DFT results

| compound | space group | case | theory | remark | result |
|---|---|---|---|---|---|
| monoclinic hafnium oxide | P2_1/c, no. 14 | niobium-lanthanum pair (NbHf–LaHf), charge -1, spin 1/2, about C1 symmetry, nucleus: O with 3 Hf at 2.07 to 2.32 Å, 1 Nb at 2.27 Å and 1 O at 2.37 Å, 2.27 Å from the atom with the most spin | r²SCAN on HSE06 geometries | the sign means little, as η is near 1 | quadrupole coupling eQVzz/h of ¹⁷O 1.29 MHz |
| the reaction CH3CHCH3* → CH3CHCH2* + H* on Si/Ti-terminated C54-TiSi2(131) (axes a < b < c) | - | - | rev-vdW-DF2 | this method missed its lab check | activation barrier from the adsorbed reactant 0.68 eV |
| one Ne atom on free-standing graphene with a trivacancy | - | - | transition-state theory on HSE06-D3(BJ) on r²SCAN+rVV10 geometries | not checked against measurements; assumes that the spin changes freely; rough, by a factor of ten or more; no tunnelling | log10 of the rate of crossing the barrier through the sheet in s⁻¹ (per opening, from the gas at 1 bar, 25 °C) -42.6; log10 of the rate of crossing the barrier through the sheet in s⁻¹ (per opening, from the gas at 1 bar, 400 °C) -15.5 |
| Si dangling bond back-bonded to two Si and one O near the SiO2/Si(001) interface | - | 1.2 Å into the Si from interface 1, total charge 0, reaction: Si• + NH3 → Si-NH2 + H | RPBE + transition-state theory with a kT/h prefactor | one path at one site in one model; the bonds that change differ from those named; the released atom ends up bonded, not free; only one step of a longer route, starting from an intermediate; the products have a lower arrangement; not checked against measurements | log10 of the zero-point-corrected reverse rate per second (at 125 °C) 10.9; log10 of the zero-point-corrected reverse rate per second (at 400 °C) 11.9 |
| AlN(10-10) with 1 ML NH2 atop surface Al and 1 ML H atop surface N (one per site) | - | band of the antisymmetric Al-N stretch of NH bonded to three Al (one mode per cell) at the reacting site before the step N-H* + MoO2Cl2 → N-MoO2Cl* + HCl, 0.9 nm² per periodic cell | r²SCAN+rVV10 | - | mean length of the stretching bonds 1.896 Å; Cartesian force constant between the bond's two atoms (along the bond) 8.9 eV/Å² |
| In-Ga-Zn oxide (amorphous, 10:1:1 metal atomic ratio) | - | In atom (with a share of the trapped electrons; neighbours O at 2.15, 2.21, 2.27, 2.36 and 2.36 Å; nearest metal In at 2.74 Å; 2.72 Å from the defect) at interstitial H (charge -1; as a hydroxyl; nearest metals Ga at 2.4 Å, In at 2.6 Å, In at 2.7 Å, In at 2.7 Å and In at 3.2 Å) | r²SCAN | a learned potential made the glass; metals trap two of the electrons, and in HSE06 such forms are almost never as stable as charge +1; includes a lasting rearrangement of the glass | gain of s electrons in the atom's sphere (relative to the same atom without the defect) 0.08 |
| alpha-quartz silica | P3_221, no. 154 | germanium-boron pair (GeSi–BSi), net magnetization 1 μB (q = -2), 0 μB (q = -3), metastable geometry for q = -2 | DD-r²SCAN | it has rearranged away from the named sites; one charge is never the lowest (negative U); the pair isn't bound at some charges; an unsure charge correction; such barriers missed their lab check, and real ones can be far lower | classical capture barrier from the configuration-coordinate curves (electron capture at charge -2) 0.49 eV; Marcus capture barrier (electron capture at charge -2) 0.59 eV |
| a bilayer of GaSe-type GaInSe2 (Se-Ga-In-Se from the bottom) on GaSe-type GaInSe2 (Se-In-Ga-Se from the bottom) with its upper layer shifted 5/12 of the cell's long diagonal from AbbA AccA stacking | - | sites lettered from the bottom, anions in capitals, AbbA BaaB is at 1/3 | r²SCAN+rVV10 | not checked against measurements | energy relative to AbbA BaaB stacking 8.85 meV per unit cell; interlayer spacing between the facing atomic planes 3.328 Å |
| defect complex V_In + 3 H near the heterointerface of an amorphous HfO2 film on amorphous In2O3 | - | 3.0 Å deep in a-In2O3, measured from interface 1 | r²SCAN | one site in one model; includes a wider rearrangement of the stack; an unsure charge correction; not checked against measurements | binding energy (positive if bound) relative to 3 separate atoms of interstitial H 4.9 Å into the amorphous In2O3 (Fermi level at the VBM of amorphous In2O3) -0.03 eV |
| (CH3)3CNH2 adsorbed on the Mo(110) surface precovered with 5.3 × 10^14 Br atoms/cm² | - | slab cell with a surface area of 1.12 nm² | optB88-vdW//rev-vdW-DF2 | the same calculation in rev-vdW-DF2 missed its lab check on clean surfaces; the layer rearranges into a higher form than its reference, and a lower one may exist | adsorption energy (negative if bound) -1.07 eV; change in adsorption energy from the clean surface (positive if weaker) 0.33 eV |
| Ru2Si | Pnma, no. 62 | free-standing wire, 0.79 nm across and running along [010],, modeled as a periodic Ru10Si5 cell of 15 atoms | RPBE on rescaled r²SCAN geometries | not checked against measurements | excess energy over the bulk crystal (0 K) 1.009 eV/atom; excess energy per nominal surface area (0 K) 2.39 J/m² |
| outward diffusive transport of phosphorus at the stepped (10-15)-oriented Ru surface | - | 1.0 P/nm², subsurface (2.15–4.3 Å) → surface, most stable sites | rev-vdW-DF2 | not checked against measurements; metastable, as a structure with a displaced host atom lies over 1 eV lower; a lower route may have been missed; not the effective barrier, as the route passes a lower minimum that would trap the atom | energy of the saddle point relative to the starting site (without zero-point energy) 0.02 eV |
| splitting of surface-bound PF into adsorbed fluorine and phosphorus atoms on Pt(111) | - | - | r²SCAN+rVV10//rev-vdW-DF2 | not checked against measurements | reaction energy (each species adsorbed separately) 1.29 eV |
| Ca/Ti co-substituted wurtzite GaN with cation-site fractions of 16.7% Ca and 16.7% Ti | - | (0001) thin film, in-plane biaxial strain +2%, one Ga32Ca8Ti8N48 quasirandom supercell, homogeneous ferroelectric switching along the path through the planar h-BN-like configuration | GGA-PBEsol | the same calculation in r2SCAN+rVV10 missed its lab check; real films switch at far lower fields | intrinsic coercive field from the path's steepest slope (forward) 21.4 MV/cm; intrinsic coercive field from the path's steepest slope (backward) 21.0 MV/cm |
| GaP (gallium phosphide) | - | rhodium incorporated on the gallium sublattice (RhGa), ground-state configuration in each charge state | HSE06 | the spin is unsure; not checked against measurements | change in formation energy at a hydrostatic volume change of -1.5% (charge -1, Fermi level at the valence band top) -20 meV; change in formation energy at a hydrostatic volume change of +1.5% (charge -1, Fermi level at the valence band top) 19 meV; change in formation energy at -2% biaxial strain in the (001) plane in the most favourable orientation (charge -1, Fermi level at the valence band top) -118 meV; change in formation energy at +2% biaxial strain in the (001) plane in the most favourable orientation (charge -1, Fermi level at the valence band top) -114 meV; change in formation energy at -1% strain under uniaxial stress along [110] in the most favourable orientation (charge -1, Fermi level at the valence band top) -68 meV; change in formation energy at +1% strain under uniaxial stress along [110] in the most favourable orientation (charge -1, Fermi level at the valence band top) -28 meV |
| interstitial O near the interface of amorphous SiO2 on amorphous InGaZnO4 | - | 5.7 Å into the amorphous InGaZnO4 from interface 1, bonded to 1 In + 1 O + 1 Zn at charge +2, bonded to 2 Ga + 1 In + 1 Zn at charge -2, Fermi level at the VBM of amorphous InGaZnO4, against O2 molecules | HISS | one site in one model; not converged with the cell's size; an unsure charge correction; its depth differs with its charge; not checked against measurements | formation energy (charge +2) -2.32 eV |